Crystal & Space group & System & Theory & Remark & Result \\
\hline
TiPdSi2(010) surface & Pmn21, No. 31 & slab thickness = 17.2 Å & r2SCAN & - & DOS within ~0.2 eV of EF 0.480 states/eV per atom \\
CSi3(11-20) surface & P3m1, No. 156 & slab thickness = 10.1 Å & LDA & - & DOS within ~0.2 eV of EF 0.168 states/eV per atom \\
Ti2CoNiSi2(100) surface & Pmn21, No. 31 & slab thickness = 7.3 Å & PW91 & - & DOS within ~0.2 eV of EF 1.061 states/eV per atom \\
BGaAlSb3(11-20) surface & P3m1, No. 156 & slab thickness = 6.2 Å & PBEsol & - & DOS within ~0.2 eV of EF 0.192 states/eV per atom \\
HfTaNbC3(110) surface & I4mm, No. 107 & slab thickness = 6.7 Å & r2SCAN & - & DOS within ~0.2 eV of EF 0.217 states/eV per atom \\
Nb3Mo4(100) surface & C2/m, No. 12 & slab thickness = 10.1 Å & PBE & - & DOS within ~0.2 eV of EF 1.032 states/eV per atom \\
PTaC2 & R3m, No. 160 & - & rev-vdW-DF2 & - & DOS within ~0.2 eV of EF 0.736 states/eV per atom; mean magnitude of the group velocity on the Fermi surface 2.560 10⁵ m/s \\
rutile VO2 & P42/mnm & - & vdW-DF-cx & - & DOS within ~0.2 eV of EF 0.509 states/eV per atom; spin polarisation of the electronic states near the Fermi level 93.49 %; maximum local spin moment 1.022 μ_B \\
PdAl2 & - & (111) film, about 14 Å thick, with Cd for the outermost Al & PBE & doubtful & DOS within ~0.2 eV of EF 0.456 states/eV per atom \\
TiNbSiGe(010) surface & Cm, No. 8 & slab thickness = 7.2 Å & r2SCAN & - & DOS within ~0.2 eV of EF 0.650 states/eV per atom \\
FeCoB(010) surface & Ima2, No. 46 & slab thickness = 10.0 Å & PBEsol & - & DOS within ~0.2 eV of EF 0.859 states/eV per atom; spin polarisation of the electronic states near the Fermi level -35.94 %; maximum local spin moment 2.586 μ_B \\
beta-NiMn(110) surface & - & slab thickness = 10.3 Å & vdW-DF-cx & - & DOS within ~0.2 eV of EF 0.632 states/eV per atom; spin polarisation of the electronic states near the Fermi level -26.47 %; maximum local spin moment 3.736 μ_B \\
rhombohedral bismuth(0001) surface & R-3m, No. 166 & slab thickness = 15.5 Å & PBE & doubtful & DOS within ~0.2 eV of EF 0.136 states/eV per atom \\
LiCoAs(100) surface & P4/nmm, No. 129 & slab thickness = 5.6 Å & PBE & - & DOS within ~0.2 eV of EF 0.638 states/eV per atom; spin polarisation of the electronic states near the Fermi level -31.86 %; maximum local spin moment 0.484 μ_B \\
CaZrCo4Si4 & C2/m & - & PBE & - & DOS within ~0.2 eV of EF 0.531 states/eV per atom \\
Cr3GeN & P-421m & (100) surface, 7.9 Å film & LDA & doubtful: the average over energy may be far from the value at the Fermi level itself, and can even change the other way & DOS within ~0.2 eV of EF 1.011 states/eV per atom \\
ordered W0.5Mo0.5Si2 & - & (010)-oriented film, ~8 Å slab cut parallel to {001} of the tetragonal parent structure, with Ge occupying the outermost Si sites & RPBE & doubtful & DOS within ~0.2 eV of EF 0.531 states/eV per atom \\
PdNi(10-10) surface & R-3m, No. 166 & slab thickness = 4.6 Å & PBEsol & - & DOS within ~0.2 eV of EF 1.709 states/eV per atom; spin polarisation of the electronic states near the Fermi level -72.87 %; maximum local spin moment 0.891 μ_B \\
BaPtSb(11-20) surface & P-6m2, No. 187 & slab thickness = 11.5 Å & r2SCAN & - & DOS within ~0.2 eV of EF 0.630 states/eV per atom \\
face-centered cubic rhodium & - & - & PBE & - & DOS within ~0.2 eV of EF 1.358 states/eV per atom; mean magnitude of the group velocity on the Fermi surface 5.904 10⁵ m/s \\
HfTa2O6(100) surface & I4/mmm, No. 139 & slab thickness = 3.5 Å & PBEsol & - & DOS within ~0.2 eV of EF 0.191 states/eV per atom \\
TiRuO4(010) surface & Cmmm, No. 65 & slab thickness = 13.3 Å & PBE & - & DOS within ~0.2 eV of EF 0.510 states/eV per atom; spin polarisation of the electronic states near the Fermi level -19.19 %; maximum local spin moment 0.911 μ_B \\
Au6Cu & R-3m, No. 166 & - & PBEsol & - & DOS within ~0.2 eV of EF 0.291 states/eV per atom \\
MoW5(010) surface & Cmmm, No. 65 & slab thickness = 6.7 Å & LDA & - & DOS within ~0.2 eV of EF 0.874 states/eV per atom \\
SnCu & - & (10-10)-oriented film, around 7 angstroms thick, outermost tin swapped out for aluminum & PBEsol & - & DOS within ~0.2 eV of EF 0.438 states/eV per atom \\
NiIn2 & I4/mcm & (101) surface, 6.3 Å film & PBE & doubtful & DOS within ~0.2 eV of EF 0.620 states/eV per atom \\
Hf3SSe3Te2 & Cm, No. 8 & - & LDA & - & DOS within ~0.2 eV of EF 0.176 states/eV per atom \\
Ni2GeSi & P21/m & - & PBE & - & DOS within ~0.2 eV of EF 0.270 states/eV per atom \\
TiMoN(110) surface & I41md, No. 109 & slab thickness = 5.9 Å & r2SCAN & - & DOS within ~0.2 eV of EF 0.871 states/eV per atom \\
CoPd & R-3m & (11-20) surface, 8.0 Å film & PBE & - & DOS within ~0.2 eV of EF 1.250 states/eV per atom; spin polarisation of the electronic states near the Fermi level -77.24 %; maximum local spin moment 2.108 μ_B \\
CuAuSn & - & (001) film, about 13 Å thick, with In for the outermost Sn & PBE & - & DOS within ~0.2 eV of EF 0.403 states/eV per atom \\
AgIn(11-20) surface & P3m1, No. 156 & slab thickness = 7.8 Å & LDA & doubtful & DOS within ~0.2 eV of EF 0.342 states/eV per atom \\